First-principles data

* amorphous InGaZnO4 cooled from the melt at 3 K/ps, O atom (neighbours Zn at 1.92 Å (which has 4 O), Zn at 1.95 Å (5 O), In at 2.33 Å (5 O)), defect-free, melt-quenched sample 2, broadened by 1 eV, energy scale aligned to the experimental peak of ZnO: r2SCAN with half a core hole (remark: not checked against measurements; a learned potential made the glass) peak absorption cross section at the oxygen K edge (1st peak out of 3) 1.08 Mb, O K-edge absorption cross section at the 2nd of 3 peaks 0.67 Mb, maximum cross-section of the 3rd of 3 peaks in the O K-edge absorption spectrum 0.59 Mb
* amorphous InGaZnO_x (In/Ga/Zn molar ratio 1/3/2), O atom (of a hydroxyl; neighbours Zn at 2.04 Å (which has 4 O), In at 2.13 Å (5 O), Zn at 2.36 Å (5 O); H at 0.971 Å; 0.97 Å from the defect) at interstitial H (charge +1; as a hydroxyl; nearest metals Zn at 2.4 Å, Zn at 2.5 Å, In at 2.6 Å, Zn at 2.7 Å and Zn at 3.0 Å), broadening width 1 eV, energies corrected to reproduce the experimental peak in ZnO: LAK with a full core hole on r2SCAN geometries (remark: not checked against measurements; a learned potential made the glass) peak absorption cross section at the oxygen K edge (1st peak out of 2) 1.47 Mb, O K-edge absorption cross section at the 2nd of 2 peaks 0.44 Mb
* amorphous In-Ga oxide (In:Ga = 1:1), O atom (of a hydroxyl; neighbours Ga at 1.86 Å (which has 4 O), In at 2.14 Å (5 O); H at 1.038 Å; 1.04 Å from the defect) at interstitial H (charge +1; as a hydroxyl; nearest metals Ga at 2.4 Å, In at 2.7 Å, Ga at 2.8 Å, In at 2.9 Å and In at 3.1 Å), 1 eV broadening, energy scale calibrated to ZnO's measured peak: LAK with a full core hole on r2SCAN geometries (remark: not checked against measurements; a learned potential made the glass; includes a lasting rearrangement of the glass) peak absorption cross section at the oxygen K edge (1st peak out of 4) 0.64 Mb, O K-edge absorption cross section at the 2nd of 4 peaks 0.85 Mb, maximum cross-section of the 3rd of 4 peaks in the O K-edge absorption spectrum 1.46 Mb, O K-edge XAS peak cross-section (peak 4 of 4) 0.56 Mb
* amorphous InGaZnO_x (In/Ga/Zn molar ratio 2/1/1), O atom (neighbours Zn at 1.88 Å (which has 4 O), In at 2.15 Å (5 O), In at 2.19 Å (5 O)), defect-free, melt-quenched sample 4, broadened by 1 eV, energy scale aligned to the experimental peak of ZnO: r2SCAN with half a core hole (remark: not checked against measurements; a learned potential made the glass) peak absorption cross section at the oxygen K edge (1st peak out of 3) 1.19 Mb, O K-edge absorption cross section at the 2nd of 3 peaks 0.76 Mb, maximum cross-section of the 3rd of 3 peaks in the O K-edge absorption spectrum 0.63 Mb
* amorphous In-Ga-Zn oxide (In:Ga:Zn = 2:1:2), O atom (neighbours Ga at 1.87 Å (which has 4 O), Zn at 1.94 Å (4 O), Zn at 2.06 Å (4 O), Zn at 2.09 Å (4 O)), defect-free, quenched sample 4, rearranged to a lower form, 1 eV broadening, energy scale calibrated to ZnO's measured peak: r2SCAN with half a core hole (remark: not checked against measurements; a learned potential made the glass) peak absorption cross section at the oxygen K edge (1st peak out of 2) 1.38 Mb, O K-edge absorption cross section at the 2nd of 2 peaks 0.65 Mb
* amorphous InGaZnO_x (In/Ga/Zn molar ratio 5/1/3), O atom (neighbours Zn at 2.00 Å (which has 4 O), In at 2.17 Å (6 O), In at 2.17 Å (5 O), In at 2.20 Å (5 O); 2.75 Å from the defect) at an O vacancy (charge +2; the missing O was bonded to 3 In and 1 Zn; nearest metals In at 2.3 Å, In at 2.3 Å, Zn at 2.6 Å, In at 2.6 Å and In at 3.7 Å), broadening width 1 eV, energies corrected to reproduce the experimental peak in ZnO: LAK with a full core hole on r2SCAN geometries (remark: not checked against measurements; a learned potential made the glass) peak absorption cross section at the oxygen K edge (1st peak out of 4) 0.66 Mb, O K-edge absorption cross section at the 2nd of 4 peaks 0.64 Mb, maximum cross-section of the 3rd of 4 peaks in the O K-edge absorption spectrum 0.81 Mb, O K-edge XAS peak cross-section (peak 4 of 4) 0.55 Mb
* amorphous Ga2O3, O atom (neighbours Ga at 1.83 Å (which has 4 O), Ga at 1.90 Å (5 O), Ga at 1.99 Å (5 O)), defect-free, quenched sample 2, 1 eV broadening, energy scale calibrated to ZnO's measured peak: r2SCAN with half a core hole (remark: not checked against measurements; a learned potential made the glass) peak absorption cross section at the oxygen K edge (1st peak out of 3) 0.99 Mb, O K-edge absorption cross section at the 2nd of 3 peaks 1.57 Mb, maximum cross-section of the 3rd of 3 peaks in the O K-edge absorption spectrum 0.36 Mb
* amorphous InGaZnO_x (In/Ga/Zn molar ratio 1/1/4), O atom (neighbours Ga at 1.83 Å (which has 4 O), Zn at 1.92 Å (4 O), In at 2.28 Å (6 O)), sample from quench run 2, no defects, structurally rearranged to lower energy, line broadening of 1 eV, absolute energy scale set by the measured peak of ZnO: LAK with a full core hole on r2SCAN geometries (remark: not checked against measurements; a learned potential made the glass) peak absorption cross section at the oxygen K edge (1st peak out of 3) 1.03 Mb, O K-edge absorption cross section at the 2nd of 3 peaks 0.84 Mb, maximum cross-section of the 3rd of 3 peaks in the O K-edge absorption spectrum 0.40 Mb